Crystal; Symmetry; Method; Result
VFe4Ir; C2/m; r2SCAN + SOC; "MAE density 3.54 MJ/m³; MAE 0.33 meV per magnetic atom; μ₀H_K 6.0 T; magnetic hardness parameter 1.43; BH_max limit 433 kJ/m³"
Zn4MnSc; No. 216; r2SCAN + SOC; "MAE density -0.19 MJ/m³; MAE -0.11 meV per magnetic atom"
AlPd5Mn2; No. 55; r2SCAN + SOC; "MAE density 0.20 MJ/m³; MAE 0.075 meV per magnetic atom; μ₀H_K 0.56 T; magnetic hardness parameter 0.55; BH_max limit 169 kJ/m³"
TiMn2Na2Se6; No. 12; r2SCAN + SOC; "MAE density 0.20 MJ/m³; MAE 0.16 meV per magnetic atom"
Ru2CaSr3O9; No. 14; r2SCAN + SOC; MAE density 0.29 MJ/m³
ZnPd4Mn; No. 12; r2SCAN + SOC; MAE density 0.079 MJ/m³
W3MnK2O12; No. 166; r2SCAN + SOC; "MAE density -0.22 MJ/m³; MAE -0.35 meV per magnetic atom"
YCo2Sb2; I4/mmm; r2SCAN + SOC; "MAE density 0.15 MJ/m³; MAE 0.046 meV per magnetic atom; μ₀H_K 1.7 T; magnetic hardness parameter 1.96; BH_max limit 10 kJ/m³"